First-principles data

VAu2 in Immm by DFT-r2SCAN -> mean net atomic charge of V from Bader analysis 1.26 e, mean net atomic charge of Au from Bader analysis -0.63 e
Bi3Zr5N in P6_3/mcm by DFT-r2SCAN -> zirconium 4d density of states at the Fermi energy per eV per zirconium atom 1.02, bismuth 6s density of states at the Fermi energy per eV per bismuth atom 0.034, bismuth 6p density of states at the Fermi energy per eV per bismuth atom 0.13, nitrogen 2p density of states at the Fermi energy per eV per nitrogen atom 0.12
Ra2N2I in C2/c by DFT-HSE06 -> calculated minimum direct band gap 0.81 eV
TiCoRb2S4 in Fddd by r²SCAN+rVV10 shifted to the HSE06 gap -> absorption threshold for vertical transitions at α = 1 μm⁻¹ 2.83 eV, calculated onset–gap separation (E_onset − E_gap) 0.00 eV, absorption threshold for vertical transitions at α = 10 μm⁻¹ 3.06 eV, absorption coefficient at 589 nm from direct transitions 0.00 per μm, ideal solar cell efficiency for a 0.5 μm thick absorber with direct absorption only 6.0 %
Au9Cu2Ca3 in Immm by DFT-r2SCAN -> DOS(E_F) (with SOC) 0.24 per eV per atom
RbUOBr4 in C2/m by r²SCAN+rVV10 -> largest magnetic moment from the spin density integrated over an atomic sphere 0.95 μ_B
PdFeLa2O6 in C2/m by r²SCAN+U -> stiffness coefficient c44 44.3 GPa, stiffness coefficient c55 75.3 GPa, stiffness coefficient c66 43.0 GPa, stiffness coefficient c15 -29.5 GPa, stiffness coefficient c25 -24.5 GPa, stiffness coefficient c35 -15.8 GPa
C15H15N5O4 in P-1 by DFT-HSE06 -> calculated electronic band gap 2.08 eV